Computed values

| compound | space group | system | method | remark | result |
|---|---|---|---|---|---|
| CeBa3S7 | Imm2 | - | hybrid DFT (HSE06) | - | theoretical energy gap 2.07 eV |
| Cr2MgSe4 | C2/m | temperature: 300 | Boltzmann equation in r2SCAN | without scattering by spins | isotropic average of the lattice thermal conductivity at 300 K at the r2SCAN level 6.15 W m-1 K-1; lowest directional κL at 300 K (r2SCAN, phonon BTE) 2.92 W m-1 K-1; κph anisotropy ratio (max/min, 300 K, r2SCAN-BTE) 3.07 |